At the PBEsol level, Cs₂PtS₂ (Immm, no. 71) shows a bulk elastic modulus of 36 GPa.
At the HSE06 level, At₂Cl₂Cs₂Pb (I4/mmm, no. 139) (at 6 GPa) shows a volume per atom of 36.4 Å³ per atom.
According to r2SCAN+D3(BJ), Sr₂GeO₄ (strontium orthogermanate) (P2₁/m, no. 11) (remark: without LO-TO splitting) has a highest Γ-point phonon frequency of 753 cm⁻¹.
According to PET-OMAD-S (machine-learned potential), beta-CoGa (+2% uniaxial strain along [001], other dimensions held) has a strain energy of 2.805 meV atom⁻¹ and a uniaxial stress (+ tensile, − compressive) of 3.727 GPa.
At the BEEF-vdW level, Al₃As₃InSb (P3m1, no. 156) shows a modulus of rigidity (Hill average) of 31.26 GPa, an E_Hill of 78.81 GPa, a C11 of 99.86 GPa, a C12 of 36.05 GPa and a C13 of 25.53 GPa.
According to LDA, HfS₆TiZr (P312, no. 149) has a volume per atom of 19.8 Å³ per atom.
According to PBEsol, Bi₄S₅Te (C2/m, no. 12) (remark: doubtful) has an average electron effective mass of 0.13 m_0.
At the LDA level, AgCl₆Cs₂Y (Fm-3m, no. 225) shows a calculated Eg (direct) of 3.944 eV.
At the PBEsol level, InAsO₄ (indium(III) arsenate) (I4₁/a, no. 88) shows a volume per atom of 10.9 Å³ per atom.
According to PBEsol, Zn2Pb3S3Se2 (R-3m) has a lowest zone-centre optic mode frequency (negative when imaginary) of 29.66 cm⁻¹.
At the r2SCAN level, Ga2AlBN4 (P-42m) (+1.5% biaxial strain in the (001) plane) shows a strain energy of 4.740 meV atom⁻¹ and a mean in-plane stress (negative in compression) of 5.377 GPa.
According to PET-OMat-S (machine-learned potential), Cu₆MoTi (P4/mmm, no. 123) has a heat of formation of 0.19 eV per atom.
According to PBEsol, YScP2 (R-3m) has a heat of formation of -1.61 eV per atom.
According to PBEsol, MoBiAs (C2/m) has a Debye temperature from elastic constants of 188.5 K.
According to PBEsol, AgAlGaKS₄ (I-4, no. 82) has an average electron effective mass of 0.24 m_0.
At the r2SCAN level, GaReSi (P4/nmm, no. 129) shows a volume per atom of 13.6 Å³ per atom.
According to DD-r2SCANH, FMgNSr (R3m, no. 160) has a calculated Eg (direct) of 3.362 eV.
At the r2SCAN level, PbTiF6 (Fm-3m) (-3% uniaxial strain along [001]) shows a lowest zone-centre optic mode frequency (negative when imaginary) of -69.86 cm⁻¹, a mean electronic dielectric constant ε∞ of 2.410, a n_avg (long-wavelength limit, mean over directions) of 1.552 and a ne − no of 0.001.
At the LDA+SOC level, MnHfN2 (P3m1) (on the lattice of ZnHfN2) shows a DOS within ~0.2 eV of EF of 0.900 states/eV per atom, a maximum site-projected spin moment of 3.164 μ_B and a maximum magnitude of the site-projected orbital moment of 0.006 μ_B.
According to vdW-DF2, Cu₃Pt (I4/mmm, no. 139) has a volume per atom of 14.3 Å³ per atom.
According to HSE06, RhV (Pm-3m, no. 221) (remark: without LO-TO splitting) has a highest Γ-point phonon frequency of 188 cm⁻¹.
According to HSE06, CsCl-type LiPd (+3% biaxial strain in the (111) plane, other dimensions held) has a lowest zone-centre optic mode frequency (negative when imaginary) of 319.0 cm⁻¹.
According to r2SCAN, Ti2Zr4B3C (C2) has a DOS within ~0.2 eV of EF of 0.502 states/eV per atom.
At the r2SCAN level, Al5AsSb4 (R3m) (-0.8% biaxial strain in the (0001) plane) (remark: without LO-TO splitting) shows a highest Γ-point phonon frequency of 364 cm⁻¹.